Computed values

When side-chain bond scission in cyclo[C(CH(CH3)2)CHCHC(CH2)CHCH]* to form cyclo[C(C(CH3)2)CHCHC(CH2)CHCH]* and H* on Ru(0001) is calculated with optB88-vdW//rev-vdW-DF2 (remark: not checked against measurements), the reaction energy (each species adsorbed separately) is -0.10 eV.

We ran r2SCAN+rVV10//rev-vdW-DF2 on the reaction Al(acac)* → Al* + acac* on Al-terminated θ-CuAl2(001) precovered with 10.9 O per nm² (1.46 nm² cell, acac: acetylacetonate) (remark: the same calculation in rev-vdW-DF2 missed its lab check on clean surfaces' barriers; the surface itself rearranges; the layer rearranges into a lower form than its reference; the layer has a lower arrangement that the search missed; the saddle has no imaginary mode on a rigid slab; counts from the reactant's rearranged layer; the top may be too high, as its layer is in a higher form than the reactant's; may include a further rebuilding of the surface; the barrier may be too low, as DFT didn't follow the whole path) and found that its activation barrier from the adsorbed reactant is 1.93 eV.